Computed values

Formula & Case & Theory & Remark & Result \\
\hline
elementary step Al(CH₃)I₂* + * → AlI₂* + CH₃* on Mo(111) & - & harmonic transition-state theory on r²SCAN+rVV10//rev-vdW-DF2 & the same calculation in rev-vdW-DF2 missed its lab check on barriers & log10 of the forward rate constant in s⁻¹ (200 °C) 6.9; log10 of the forward rate constant in s⁻¹ (300 °C) 7.9; log10 of the forward rate constant in s⁻¹ (400 °C) 8.6; log10 of the backward rate constant in s⁻¹ (300 °C, per site at unit coverages) 8.0; log10 of the reaction probability per collision from the gas (300 °C) 0.0 \\
the reaction Ru(acac)* + O* → Ru* + CH3C(O)2CHC(CH3)O* on Ru(10-15) & acac: acetylacetonate & harmonic transition-state theory on rev-vdW-DF2 & this method missed its lab check on barriers; a much lower path may exist & log10 of the forward rate constant in s⁻¹ (200 °C, per site at unit coverages) -13.3; log10 of the forward rate constant in s⁻¹ (300 °C, per site at unit coverages) -8.7; log10 of the forward rate constant in s⁻¹ (400 °C, per site at unit coverages) -5.5; log10 of the backward rate constant in s⁻¹ (300 °C, per site at unit coverages) 0.0 \\